crystal & space group & functional & magnetic moment [μ_B/atom] \\
\hline
Y3ZnSi2 & Pnma, orthorhombic & DFT-r2SCAN & 0.00 \\
VCr4Ir5 & P4/mmm & DFT-r2SCAN & 0.00 \\
Mg3Mn4S8 & C2/m & DFT-r2SCAN & 0.53 \\
ordered Ba0.625Sr0.25Ca0.125 & Pmc21, orthorhombic & DFT-r2SCAN & 0.00 \\
K3La2CeTe6 & C2/m, monoclinic & r2SCAN+rVV10 & 0.08 \\
Fe2O(PO4) & C2/c, monoclinic & r2SCAN+U & 0.00 \\
Sr2FeSbO6 & P-1 & r2SCAN+U & 0.00 \\
Mn2(SO4)(OH)2 & C2/c, monoclinic & r2SCAN+U & 0.00 \\
YFeCoSi2 & I-4m2, tetragonal & DFT-r2SCAN & 0.04 \\
Y12Co5Ga & Immm, orthorhombic & DFT-r2SCAN & 0.00 \\
C12H32Br2CuO10 & P-1 & r2SCAN+rVV10 & 0.02 \\
Ba3Cu2O5 & Immm, orthorhombic & DFT-r2SCAN & 0.00 \\
Ca2RuSnN & P4/mmm, tetragonal & DFT-r2SCAN & 0.00 \\
Tl3CrSb2Te6 & C2/m, monoclinic & r2SCAN+rVV10 & 0.25 \\
HfMn2Al10 & Cmcm, orthorhombic & DFT-r2SCAN & 0.00 \\
Lu2Co(SO4)2(TeO3)2 & P-1, triclinic & r2SCAN+U & 0.14 \\